Computed values

At the r2SCAN level, an O atom (bonded to 3 Ga at 1.85 to 1.89 Å) in amorphous ternary oxide containing gallium and zinc in a mole ratio of 2 to 1 (melt-quench model no. 2, without defects) (remark: such values missed their lab check; a learned potential made the glass) shows a quadrupole coupling C_Q of ¹⁷O of 6.25 MHz and a field-gradient asymmetry η of 0.12.

According to LAK on r2SCAN geometries, an In atom (bonded to 5 O; to 6 O without the defect; 2.82 Å from the defect) at an O vacancy (charge +2; the missing O was bonded to 1 In and 2 Ga; nearest metals Ga at 1.7 Å, Ga at 2.1 Å, In at 2.8 Å, Zn at 3.0 Å and Ga at 3.4 Å) in a-InGaZnO (In:Ga:Zn = 1:4:1) (remark: such values missed their lab check, which had only other elements; a learned potential made the glass) has a quadrupole coupling C_Q of ¹¹⁵In of -257 MHz.

At the RPBE + transition-state theory with a kT/h prefactor level, an O vacancy near the interface of SiO2 on Si0.75Ge0.25(001) strained to Si (0.1 Å into the amorphous SiO2 from interface 1, total charge 0, reaction: Si-Si + H2O → Si-OH + H-Si) (remark: one path at one site in one model; not checked against measurements) shows a log10 of the zero-point-corrected forward rate per second (at 125 °C) of -4.6, a log10 of the zero-point-corrected forward rate per second (at 400 °C) of 2.8, a log10 of the zero-point-corrected reverse rate per second (at 125 °C) of -16.7 and a log10 of the zero-point-corrected reverse rate per second (at 400 °C) of -4.3.

According to HSE06 on r2SCAN geometries, an In atom (bonded to 6 O; 3.58 Å from the defect) at interstitial H (charge +1; as a hydroxyl; nearest metals Zn at 2.4 Å, In at 2.6 Å, Ga at 2.6 Å, In at 2.8 Å and In at 2.9 Å) in a-InGaZnO4 model prepared by cooling at 270 K/ps (remark: such values missed their lab check, which had only other elements; a learned potential made the glass) has a quadrupole coupling C_Q of ¹¹⁵In of -97 MHz.

At the ωB97X-D3(BJ) level, the TaHCl4···AlH2Cl product complex formed by gas-phase ligand exchange between TaCl5 and AlH3 (singlet spin state) shows a Al-Cl distance (bond that the reaction forms) of 2.10 Å and a Al-Cl Mayer bond order (bond that the reaction forms) of 1.18.

According to r2SCAN on r2SCAN+rVV10 geometries, a surface Mg atom (bonded to 5 O, and to Cl of the adsorbate; 0.1 Å above the adsorbate-free surface's top heavy atom) beside intact adsorbed AlMe2Cl on bare MgO(100) (coverage 0.71 per nm²) has a Bader charge of Mg (ground state) of 1.68 e and a Bader charge of Mg (with the core hole, counting its charge) of 2.27 e.

According to rev-vdW-DF2//r2SCAN+rVV10, a rearranged form of fluorinated rutile TiO2(110), with terminal F and bridging F, after adsorbing 5.2 HF per nm² (1.15 nm² cell) (remark: a rebuilt layer, which a real surface needn't reach; sensitive to the slab's thickness) has a shift of the vacuum level from the unmodified surface (against the potential deep in the slab) of -0.06 eV.

At the r2SCAN level, a Ga atom (bonded to 4 O; 3.47 Å from the defect) at interstitial H (charge -1; as a hydroxyl; nearest metals In at 2.6 Å, In at 2.6 Å, In at 2.7 Å, Ga at 2.8 Å and Ga at 2.9 Å) in amorphous In-Ga oxide (In:Ga = 3:1) (remark: not checked against measurements; a learned potential made the glass; it may ionize in a larger cell; metals trap two of the electrons, and in HSE06 such forms are almost never as stable as charge +1; without the cell's charged background, about 0.2 eV higher per unit of positive charge; with the core hole its sign may differ) shows an initial-state Ga 1s binding-energy shift (relative to its element's mean in the defect-free film) of 0.30 eV and an initial-state Ga 1s binding-energy shift (relative to the same atom without the defect) of 0.07 eV.

According to r2SCAN+rVV10, Y-substituted Al0.67Sc0.33N in the zinc blende structure, with an Y cation site fraction of 12.5% (fully relaxed, single Al26Sc16Y6N48 SQS) has an effective coordination number of Al of 4.0, a mean bond length of Al of 1.923 Å, an effective coordination number of Sc of 4.0, a mean bond length of Sc of 2.086 Å, an effective coordination number of Y of 4.0 and a mean bond length of Y of 2.217 Å.

According to r2SCAN+rVV10, scandium-doped GaN, rocksalt phase, doping level 41.7% of cation sites (fully relaxed, single Ga28Sc20N48 SQS) (remark: this method missed its lab check) has an energy relative to the wurtzite phase of 258.8 meV per formula unit.

According to r2SCAN+rVV10//rev-vdW-DF2, the reaction Rh(C2H4)2Cp(g) + 5/4 CH3CH2OH(g) → Rh(s) + 5/4 CH2CO(g) + 9/2 C2H4(g) (remark: this method missed its lab check, putting depositions too far uphill) has an electronic reaction energy of 3.32 eV, a reaction free energy with each gas at 1 bar (200 °C) of 0.21 eV, a reaction free energy with each gas at 1 bar (300 °C) of -0.36 eV and a reaction free energy with each gas at 1 bar (400 °C) of -0.92 eV.

At the r2SCAN molecular dynamics level, the recoil ejection of Si from the surface of Si(100)-(2×1), with one H on each dimer atom (kick along the outward normal to the Si atom, which has 4 Si-Si bonds to the surface and lies 2.61 Å below the highest atom, 1.18 nm² cell at 0 K, one trajectory after a recoil of 12.36 eV) shows a rise of the Si (at 5.97 fs) of 0.54 Å, a rise of the Si (at 12.64 fs) of 1.07 Å, a rise of the Si (at 18.95 fs) of 1.51 Å, a rise of the Si (at 27.7 fs) of 2.06 Å, a rise of the Si (at 36.4 fs) of 2.57 Å and a rise of the Si (at 46.03 fs) of 3.08 Å.

According to LAK on r2SCAN geometries, a Zn atom (bonded to 4 O; 3.75 Å from the defect) at interstitial H (charge +1; as a hydroxyl; nearest metals Zn at 2.3 Å, Ga at 2.5 Å, In at 2.7 Å, Zn at 2.8 Å and Ga at 3.0 Å) in a-InGaZnO (In:Ga:Zn = 1:2:1) (remark: such values missed their lab check; a learned potential made the glass; includes a lasting rearrangement of the glass) has a quadrupole coupling C_Q of ⁶⁷Zn of 18.7 MHz.

At the ωB97X-D3(BJ) level, gaseous NMe3 (name: trimethylamine) shows a shortest C-H bond length of 1.101 Å, a longest C-H bond length of 1.113 Å and a C-N bond length of 1.452 Å.

At the PBEsol (partly with r2SCAN force constants) + T-matrix and Boltzmann transport level, a Mo_Sn center in cassiterite (SnO2) (q = +2, defect density 1×10²⁰ cm⁻³, without phonon-carrier scattering) (remark: the same calculation in r2SCAN missed its lab check on dopants that give free carriers; the change in the bonds probably reaches beyond the atoms calculated) shows a mean phonon-defect scattering rate from the mass change alone (1.5 THz) of 0.037 ns⁻¹, a mean phonon-defect scattering rate from the mass change alone (2 THz) of 0.14 ns⁻¹, a mean phonon-defect scattering rate from the mass change alone (3 THz) of 1.6 ns⁻¹, a mean phonon-defect scattering rate from the mass change alone (4 THz) of 4.7 ns⁻¹, a mean phonon-defect scattering rate from the mass change alone (6 THz) of 3.9 ns⁻¹ and a mean phonon-defect scattering rate from the mass change alone (8 THz) of 6.0 ns⁻¹.

At the harmonic transition-state theory on rev-vdW-DF2 level, the reaction TaI* + H* → Ta* + HI* on Al-terminated Al3Ta(110) (remark: this method missed its lab check on barriers; a lower minimum lies just before the saddle) shows a log10 of the forward rate constant in s⁻¹ (200 °C, per site at unit coverages) of -8.4, a log10 of the forward rate constant in s⁻¹ (300 °C, per site at unit coverages) of -4.5 and a log10 of the forward rate constant in s⁻¹ (400 °C, per site at unit coverages) of -1.7.